Calculations on the (11-20) surface of Sc2PAs [P63/mmc] (3.8 Å film) with r²SCAN yield an E_vac − E_VBM of 5.74 eV. With GGA-PBEsol, we obtain for the (001) surface of B-Ta2O5 [C2/c] (13.4 Å film) an E_vac − E_VBM of 8.45 eV. Calculations on the (11-20) surface of NaCd4P3 [R-3m] (6.5 Å film) with r²SCAN yield an E_vac − E_VBM of 4.79 eV. Calculations on the (11-20) face of RbCrF6 [No. 148] (7.5 Å thick layer) with BLYP yield an E_vac − E_VBM of 7.11 eV. Calculations on the (100) face of SrGeV2O8 [No. 12] (4.2 Å thick layer) with MGGAC yield an E_vac − E_VBM of 6.95 eV. With HSE06+D3(BJ), we obtain for a 2D sheet of TiS2 [No. 12] (4-layer-thick film) (remark: doubtful: this k-mesh is coarse for a metal) an E_vac − E_VBM of 6.27 eV. Calculations on the (001) face of perovskite CaPbO3 (8.5 Å thick layer) with GGA-PBEsol yield an E_vac − E_VBM of 6.04 eV. With vdW-DF2, we obtain for the (010) face of Ba2CN2I2 [No. 12] (4.7 Å thick layer) an E_vac − E_VBM of 5.55 eV.